First-principles data

Formula	Symmetry	Functional	Frequency of the lowest Γ-point optical mode (negative values denote imaginary frequencies) [cm^-1]
GaAsTe$_2$	#166	PET-OMat-S (machine-learned potential)	-45.27
Zr3CN	R-3	SevenNet-l3i5 (machine-learned potential)	130.4